| compound | symmetry | theory | calculated bandgap [eV] |
|---|---|---|---|
| Y₅PdS₄ | C2/m | r²SCAN | 0.0 |
| AgSe₂Cl | P2₁/c | HSE06 | 2.3 |
| BaLaCuSe₃ | Cmcm | HSE06 | 2.0 |
| HfZrO4 | P-1 | HSE06 | 5.4 |
| RbLaTe₄ | P4/nbm | HSE06 | 1.0 |
| Se₂IBr | C2/c | r²SCAN+rVV10 | 0.8 |
| HfZr₂Ga | P4/mmm | r²SCAN | 0.0 |
| Pd3Au2Ga8 | Cmmm | r²SCAN | 0.0 |
| Ca₂AgNpO₆ | C2/m | HSE06 | 1.9 |
| K₂VP₂S₇ | C2/m | HSE06 | 2.1 |
| RbSr₂IO₆ | R-3 | HSE06 | 4.6 |
| AlP3 | R-3m | HSE06 | 0.0 |